[ωB97M-V//ωB97X-D3(BJ)] gas-phase dissociation SiEtCl2⁻ → SiEtCl + Cl⁻ (remark: not checked against measurements): 0 K dissociation energy = 1.99 eV
[ωB97M-V//ωB97X-D3(BJ)] gas-phase dissociation CH3CHFCH3⁺ → iPr⁺ + F, parent molecule: 2-fluoropropane (remark: not checked against measurements): 0 K dissociation energy = 1.39 eV